First-principles data

[PET-OMAD-S (machine-learned potential)] Ge1 O4 Si1(001) surface in P2/c, No. 13, 7.0 Å thick layer: surface formation energy = 1.67 J/m²
[LDA] Ni3Sn-type Mg3Cd(10-11) surface, 3.7 Å thick layer (remark: doubtful): near-Fermi-level density of states (DOS, window half-width ≈ 0.2 eV) = 0.744 states/eV per atom
[EAM (force field)] Mo3 Ta1 W4 in Pm, No. 6: Voigt–Reuss–Hill shear modulus = 115.8 GPa, VRH Young's modulus = 302.7 GPa, ω_max(Γ) of the simulation cell = 304.7 cm⁻¹, E_mix (ref. WMo and WTa, both Ama2) = -28.16 meV/atom, Poisson's ratio (Voigt–Reuss–Hill average) = 0.307, v_L (polycrystal) = 5.287 km/s
[r²SCAN+SOC] Ta2AsP in Imm2, neutral P vacancy, 36-atom cell, from the pure elements (remark: doubtful: it includes the strain energy of another functional's geometry): E_f = 4.71 eV
[LDA] Si1 Te2 in P-3m1, No. 164, nanosheet, layer count 2: computed bandgap energy = 0.00 eV
[LDA] theta-Al2O3 in C2/m, (100) surface, 11.6 Å film: EA = 3.01 eV [observed: Al2O3 (amorphous): electron affinity = 3 eV]
[LDA] Bi-I(0001) surface, 3.8 Å thick layer: nearest-neighbor distance averaged over all atoms = 3.054 Å, film thickness t from the outermost nuclear positions = 1.604 Å, closest atom–atom distance = 3.054 Å
[r²SCAN] Zr2CS MAX phase in P63/mmc, Se substituting for S, 1 in 8: near-Fermi-level density of states (DOS, window half-width ≈ 0.4 eV) = 0.222 states/eV per atom
[PBE] WMoS4 in P-6m2, neutral Mo-on-S antisite (next to 3 Mo), 24-atom cell: net magnetic moment of the simulation cell (spin only) = 2 μ_B, largest on-site spin moment = 2.282 μ_B
[HSE06@PBE] CaSnF2I2 in P4mm, sheet, 2 layers (remark: doubtful): E_vac − E_VBM = 6.00 eV
[r²SCAN] Mo2 S3 Se5 Ta2, nanosheet (remark: doubtful: it includes the strain energy of another functional's geometry): enthalpy of formation = -0.90 eV atom⁻¹
[PET-OMAD-S+D3(BJ) (machine-learned potential)] Ge3 S7 Se1 Sn1 in P3m1, No. 156: enthalpy of formation = -0.43 eV atom⁻¹
[r²SCAN] C1 Hf2 N1(11-20) surface in R-3m, No. 166, 9.7 Å thick layer: work function Φ = 3.26 eV
[PBEsol] As3 In5 P2(11-20) surface in R3m, No. 160, 8.5 Å thick layer: E_vac − E_VBM = 5.03 eV
[PBEsol] Ge2 Si3 in Cm, No. 8, point defect Ga_Si (site 3 of 6), 1/18 substitution: cell length a = 6.788 Å, unit-cell edge length b = 3.919 Å, c-axis lattice parameter = 16.17 Å, average bond length at the dopant site (4 nearest neighbors) = 2.420 Å, volume change per atom = 0.580 %
[LDA] C10 Ge1 Si8 Sn1 in Pm, No. 6 (remark: doubtful): electron effective mass = 0.36 m_e